First-principles data

Compound & Symmetry & Case & Method & Remark & Result \\
\hline
BH$_{3}$ adsorbed on Ru(0001)-(2×2)-O with 0.25 ML O in hcp hollows & - & coverage 0.99 per nm², reacted: split into BH2 (on O and Ru) and H (on Ru), 1 B-H bond opened & vdW-DF2 & not checked against measurements; counts from the monomer, though the vapour can be largely dimers; other products may be lower & reactive adsorption energy E$_{ads}$ vs. gas-phase adsorbate (more negative = stronger binding) -1.43 eV \\
low-density non-crystalline InGaZnO$_{4}$ (mass density 5.24 g/cm³) & - & In atom (neighbours O at 2.06, 2.10, 2.13, 2.16 and 2.33 Å; nearest metal Zn at 2.98 Å; 4.39 Å from the defect) at an O vacancy holding one H (charge 0; as H on metal; the missing O was bonded to 1 In, 1 Ga and 1 Zn; nearest metals Ga at 1.7 Å, Zn at 1.9 Å, Zn at 2.9 Å, In at 3.1 Å and In at 3.6 Å) & HSE06 on r2SCAN geometries & a learned potential made the glass; it may ionize in a larger cell & spin-up minus spin-down s-electron count in the atomic PAW sphere 0.013 electrons; p spin population ρ$_{p}$ inside the atom's PAW sphere 0.003 electrons; d spin density integrated over the atom's PAW sphere 0.001 electrons \\
O vacancy near the interface of HfO$_{2}$/SiO$_{2}$ on the (001) surface of Si & - & 1.1 Å into the amorphous SiO2 from interface 1, the upper (001) face of Si against SiO2, total charge 0, reaction: Si-Si + HF → Si-F + H-Si & r²SCAN & one path at one site in one model; may include a change elsewhere in the stack; only H's modes are counted, with one too many at the saddle; not checked against measurements & vibrational zero-point term in the forward activation barrier for ¹H -0.113 eV; zero-point energy correction to the forward activation energy, with deuterium -0.080 eV; ZPE(transition state) − ZPE(final state) for hydrogen -0.043 eV; ZPVE correction to the reverse reaction barrier with D -0.031 eV; zero-point vibrational energy (ZPVE) correction to the energy of reaction, with H -0.070 eV; ZPE correction to ΔE$_{rxn}$ with D in place of H -0.049 eV \\
baddeleyite-type HfO$_{2}$ & - & Hf-site vacancy, charge -3, spin 1/2, about C1 symmetry, nucleus: O with 4 Hf at 2.17 to 2.29 Å and 1 O at 2.20 Å, 2.2 Å from the atom with the most spin & DD-PBE0 on HSE06 geometries & this charge is never the stable one & ¹⁷O isotropic hyperfine coupling constant -57.2 MHz; axial component of the ¹⁷O hyperfine tensor, (A∥ − A$_{iso}$)/2 -33.6 MHz; ¹⁷O quadrupole coupling constant -2.97 MHz; local spin population from Voronoi analysis 0.199 electrons \\
the reaction C2H2* → 2 CH* on Ir(111) precovered with 23.3 B per nm² & - & 1.03 nm² cell & harmonic transition-state theory on r2SCAN+rVV10//rev-vdW-DF2 & the same calculation in rev-vdW-DF2 missed its lab check on clean surfaces' barriers; the surface itself rearranges; the layer rearranges into a lower form than its reference; the saddle has no imaginary mode on a rigid slab; the layer rearranges into a higher form than its reference, and a lower one may exist; the search may have missed a lower arrangement of the layer & log10 of the reverse rate constant in s⁻¹ at 300 °C, per site at unit coverages -9.1 \\
Y in place of Hf paired with a vacancy of O at the 180° domain wall on (100) in polar orthorhombic (Pca21) HfO2 & - & with the tetragonal pattern reversed and the polar layers in register, charge +1, defect at (0, 0, 0) and (0.25, -0.25, 0.25) of the non-polar parent's cell, 3-fold O site, one defect per 51 Å² of wall, wall moving with oxygen crossing the cation plane & HSE06 on r2SCAN+rVV10 geometries & not checked against measurements & domain-wall motion barrier without the defect, for the same wall area 0.097 eV \\
amorphous Al$_{2}$O$_{3}$ with a surface fluorine density of 7.2 nm⁻² & - & Si atom (bonded to 3 C and Cl) of intact adsorbed SiMe3Cl, 0.90 nm⁻² coverage & r2SCAN on r2SCAN+rVV10 geometries & one small patch, and a learned potential made the glass; the surface is metastable, as it has a lower form & net Bader charge of the silicon atom in the ground state 2.78 e; QTAIM charge of Si in the presence of the core hole, including the hole's charge 1.81 e; core-hole-induced increase in the adsorbate's Bader electron count (overestimates CT) 0.07 \\
pair of neutral Na atoms in vacuum & - & spin treatment: unrestricted, state: lowest found & scalar-relativistic r2SCAN & - & expectation value of S² at a separation of 0.35 Å 2.03; expectation value of S² at a separation of 0.4 Å 2.03; expectation value of S² at a separation of 0.45 Å 2.03; expectation value of S² at a separation of 0.5 Å 2.02; expectation value of S² at a separation of 0.6 Å 2.01; expectation value of S² at a separation of 0.7 Å 2.03 \\
TS2 (TaO(OH)$_{2}$-OTaO(OH)$_{2}$ + H$_{3}$PO$_{4}$, Ta–O cleavage, Ta$_{2}$O$_{5}$ cluster model, aq.) & - & 3 further explicit waters, etchant at 1 mol/L, a path on which the metal first binds the new group; at this point: 2 H transfers & ωB97M-V/SMD//B3LYP-D4 & - & Ta-O WBO (bond to leaving group) 0.55; charge of the central Ta in Knizia's intrinsic atomic orbital scheme 1.95 e; intrinsic atomic orbital (IAO) charge of the departing oxygen -0.83 e \\
Cr-doped tetragonal (P42/nmc) ZrO$_{2}$ with Cr on 12.5% of cation sites and compensating vacancies on 3.12% of O sites & - & stress-free, Zr$_{28}$Cr$_{4}$O$_{62}$ SQS supercell, one configuration & r2SCAN+rVV10 & the tetragonal cell is distorted, and is tetragonal only on average & average Bader charge per Cr atom 1.86 e; average Bader charge per Zr atom 2.68 e; average Bader charge per O atom -1.33 e \\
gas-phase ligand exchange MoH2Cp2 + BCl3 → MoHCp2Cl + BHCl2 & - & - & ωB97M-V//ωB97X-D3(BJ) & - & ratio of the Eckart tunneling-corrected to the uncorrected rate constant for the highest TS at 100 °C 1.1; ratio of the Eckart tunneling-corrected to the uncorrected rate constant for the highest TS at 200 °C 1; ratio of the Eckart tunneling-corrected to the uncorrected rate constant for the highest TS at 300 °C 1; ratio of the Eckart tunneling-corrected to the uncorrected rate constant for the highest TS at 400 °C 1 \\
Y-substituted wurtzite GaN (16.7% cation-site substitution) & - & (0001) film, equibiaxial strain -3%, one SQS realization, cell contents Ga$_{40}$Y$_{8}$N$_{48}$ & GGA-PBEsol & the same calculation in r2SCAN+rVV10 missed its lab check & optical dielectric constant normal to the c-axis 6.13; high-frequency relative permittivity ε$_{∞}$ along c 6.43 \\
copper segregated at the Mo(001)∥TiN(001) coincidence interface & - & one impurity atom per 0.79 nm², near-coincidence match of 8:9 surface cells, in-plane rotation 45°, misfit accommodated by straining TiN -0.7% and -0.7% & GGA-PBEsol & not checked against measurements; an idealized interface, with no sites tried inside the TiN & minimum segregation energy over all sites, relative to a substitutional site in bulk Mo (negative if bound) -2.23 eV \\
silicon nitride wet-etch step in which water, aided by NH$_{3}$, cleaves the Si-N bond of the model cluster Si(NHSiH$_{3}$)$_{2}$(OH)-NHSiH$_{3}$ in aqueous solution & - & associative pathway, 3 additional explicit waters, etchant concentration 1 mol/L & PBE0-D3(BJ)/SMD//B3LYP-D4 & this method missed its lab check; in ωB97M-V/SMD it lies below a neighboring minimum, so is no barrier from that side & fourth transition-state free energy with respect to infinitely separated reactants (silicon–nitrogen bond cleavage, 25 °C) 38.6 kJ/mol \\
monoclinic ZrO2 & P21/c & Os on Zr's site, net spin 1 μB at charge -3 and 0 μB at charge -4, in a metastable form at charge -3 & HSE & one charge is never the lowest (negative U); the host also self-traps holes; such energies were too low in their lab check & vertical photoluminescence energy for hole capture at charge -4 3.25 eV; optical ionization energy (vertical) for hole detrapping from charge -3 5.03 eV \\
amorphous InZnO_x (In/Zn = 1/1) & - & In atom (bonded to 5 O; 3.78 Å from the defect) at interstitial H (charge +1; as a hydroxyl; nearest metals Zn at 2.5 Å, Zn at 2.6 Å, Zn at 2.6 Å, Zn at 2.7 Å and Zn at 2.7 Å) & LAK on r2SCAN geometries & such values missed their lab check, which had only other elements; a learned potential made the glass; the structure isn't a minimum in HSE06; includes a lasting rearrangement of the glass & C_Q (e²qQ/h) of ¹¹⁵In -250 MHz \\
amorphous Si3N4 with 4.3 NH2 and 4.3 NH per nm² & - & reaction N-H* + HfCl4 → N-HfCl3* + HCl (first ligand exchange), surface supercell of 1.16 nm² & RPBE//r2SCAN+rVV10 & not checked against measurements; one patch of a glass that a learned potential made & reactant adsorption energy (negative if bound) -0.34 eV \\
O_i near the a-Al$_{2}$O$_{3}$/a-InGaZnO$_{4}$ interface & - & 5.0 Å into the amorphous Al2O3 from interface 2, bonded to 2 Al + 1 O at charge 0, bonded to 3 Al at charge -2, Fermi level at the VBM of amorphous InGaZnO4, against O2 molecules & HISS & one site in one model; not checked against measurements & formation energy (q = 0) 0.60 eV; formation energy (q = -2) 5.99 eV \\
Sc–Sr pair (neutral atoms, isolated) & - & lowest-lying state found, measured from the free-atom dissociation limit & scalar-relativistic ωB97M-V & not checked against measurements & pair interaction energy at an interatomic distance of 2 Å 4.298 eV; pair interaction energy at an interatomic distance of 2.2 Å 2.701 eV; pair interaction energy at an interatomic distance of 2.4 Å 1.710 eV; pair interaction energy at an interatomic distance of 2.6 Å 1.093 eV; pair interaction energy at an interatomic distance of 2.8 Å 0.724 eV; pair interaction energy at an interatomic distance of 3 Å 0.546 eV \\
fcc Cu(111) / 3 atomic planes of Ta-terminated WC-type TaN(0001) / fcc Cu(111) junction & - & bottom-to-top order, 4:3:4 commensurate interface supercell (surface cells per layer), max. strain 0.4%, layer-to-layer twist of close-packed rows 30°, then 30°, top electrode twinned with respect to the bottom one & r²SCAN & an idealized interface & spacing between the terminal TaN plane and the first plane of the upper Cu 2.31 Å; min. N-Cu interatomic distance, TaN/Cu (top interface) 3.82 Å; min. Ta-Cu interatomic distance, TaN/Cu (top interface) 2.54 Å \\
4H-SiC & P63mc & N on C's site next to a vacancy of Si, 4H polytype, charge -1, spin 1, on the hexagonal site of C and the quasi-cubic site of Si, about Cs symmetry, nucleus: C with 3 Si at 1.82 to 1.83 Å, 3.31 Å from the atom with the most spin & HSE & - & ¹³C hyperfine tensor eigenvalue with the smallest absolute value 46.0 MHz; A(¹³C) principal value (second largest in magnitude) 46.5 MHz; principal ¹³C hyperfine coupling constant of largest magnitude 109 MHz; core-polarization contribution to the ¹³C isotropic hyperfine coupling constant -23.4 MHz \\
gaseous RuH(PF3)3⁺ & - & singlet, cation of: hydridotris(trifluorophosphine)ruthenium & ωB97X-D3(BJ) & - & zero-point energy 1.159 eV \\
anatase-type TiO$_{2}$–GeO$_{2}$ superlattice with (001) stacking & - & period of 3 + 1 cation planes, relaxed to zero stress & GGA-PBEsol & not checked against measurements & energy relative to 0.75 anatase TiO2 + 0.25 rutile GeO2 81.9 meV per formula unit \\
amorphous In-Zn oxide (In:Zn = 1:2) & - & Zn atom (bonded to 4 O; 3.66 Å from the defect) at interstitial H (charge +1; as a hydroxyl; nearest metals Zn at 2.3 Å, In at 2.6 Å, In at 2.8 Å, In at 2.9 Å and Zn at 3.2 Å) & LAK on r2SCAN geometries & such values missed their lab check; a learned potential made the glass & ⁶⁷Zn quadrupole coupling constant (C_Q) 15.5 MHz \\
diamond cubic Si & Fd-3m & B on Si's site next to a vacancy of Si, in its lowest form at each charge & HSE & it may have changed its form & formation energy at -1% strain under [110] uniaxial stress relative to the unstrained crystal, charge state +1, energetically most favourable orientation, Fermi level at the valence band maximum -83 meV \\
cubic Al & Fm$\bar{3}$m, cubic & one fluorine atom captured by a single vacancy, F at a site neighboring 3 Al & r²SCAN & - & ħω_min of the three F normal modes (frozen host) 31 meV; ħω_2 of F in the frozen host (ω$_{1}$ ≤ ω$_{2}$ ≤ ω$_{3}$) 33 meV; highest vibrational mode energy ħω of F (host atoms fixed) 33 meV \\
surface reaction Rh(CH$_{2}$CHCH$_{2}$)$_{3}$(ads) + O(ads) → Rh(CH$_{2}$CHCH$_{2}$)$_{2}$(CH$_{2}$CHCH)(ads) + OH(ads) on Rh(111) & - & - & rev-vdW-DF2 & this method puts whole depositions too far uphill & reaction energy E$_{rxn}$, non-interacting separate adsorbates -2.07 eV \\
gas-phase reaction Al(CH3)2Cp → Al(cyclo[CCHCHCHCH])(CH3) + CH4 & - & - & transition-state theory on r2SCAN-D4//PBE0-D3(BJ) with Lindemann falloff & the same calculation in ωB97M-V missed its lab check on main-group rates & log10 of the rate constant in s⁻¹ at 300 °C in 100 Pa of N$_{2}$ -11.2 \\
amorphous In-Ga-Zn-O (In:Ga:Zn = 3:2:1) & - & In atom (bonded to 6 O; 3.88 Å from the defect) at an O vacancy (charge 0; the missing O was bonded to 2 In and 2 Ga; nearest metals In at 1.9 Å, Ga at 2.2 Å, In at 2.3 Å, Ga at 2.4 Å and In at 2.9 Å) & LAK on r2SCAN geometries & such values missed their lab check, which had only other elements; a learned potential made the glass; the sign means little, as η is near 1 & C_Q (e²qQ/h) of ¹¹⁵In -307 MHz \\
amorphous SiO$_{2}$ surface model (OH coverage = 4.1 nm⁻²) & - & band of the Si-H stretch of SiH2 bonded to I and O (2 modes per cell) at the reacting site after the step O-H* + SiH2I2 → O-SiH2I* + HI, simulation cell of 1.5 nm² & r2SCAN+rVV10 & such values missed their lab check in r2SCAN+rVV10; one small patch, and a learned potential made the glass; the product may have lower forms & minimum harmonic wavenumber among the band's modes 2249 cm⁻¹; ν̃_harm of the band's highest-wavenumber component 2284 cm⁻¹; harmonic frequency ω seen with the IR field perpendicular to the surface plane 2284 cm⁻¹; harmonic wavenumber for an electric field parallel to the surface 2252 cm⁻¹ \\
bare TiN(100) & - & reaction SiMe3(OMe) → SiMe3* + OMe* (SiMe3(OMe) = methoxytrimethylsilane), 1.16 nm² cell & optB88-vdW//r2SCAN+rVV10 & not checked against measurements; the path is probably at a poor site & ΔE$_{rxn}$ (separated reactants → adsorbed products) -0.65 eV \\
zinc blende Al$_{0.83}$Sc$_{0.17}$N doped with 2.08% In on the cation sites & - & stress-free, Al$_{39}$Sc$_{8}$InN$_{48}$ SQS supercell, one configuration & r2SCAN+rVV10 & - & average Bader charge per Al atom 2.49 e; average Bader charge per Sc atom 1.87 e; average Bader charge per In atom 1.48 e; average Bader charge per N atom -2.36 e \\